## La2Fe2SiGe3 (space group P-1)
DFT (PBEsol) results
energy of formation: -0.62 eV/atom

## TaB2 (space group R-3m, No. 166)
RPA@r2SCAN results
energy of formation: -0.69 eV/atom
experiment: TaB2 (P6/mmm): formation enthalpy = -50.2 kcal/mol

## Pb2Ti2O5 (space group Pmmm, No. 47)
HSE06 hybrid DFT results
remark: doubtful: it includes the strain energy of another functional's geometry
energy of formation: -2.12 eV/atom

## Ba4Zn6AlTlSn8 (space group I-42m, No. 121)
PET-OMat-S (machine-learned potential) results
energy of formation: -0.39 eV/atom

## eitelite Na2MgC2O6
MACE-MPA-0 (machine-learned potential) results
energy of formation: -2.05 eV/atom

## Sc2FeC2 (space group C2/m, No. 12)
r2SCAN meta-GGA results
energy of formation: -0.46 eV/atom

## C4H6N2Se3 (space group P21/c, No. 14)
r2SCAN+D3(BJ) results
energy of formation: 0.09 eV/atom

## Cd2Si2PAs3 (space group Cm), P1 order with 50% unlike pairs
LAK results
remark: doubtful: it includes the strain energy of another functional's geometry
energy of formation: -0.11 eV/atom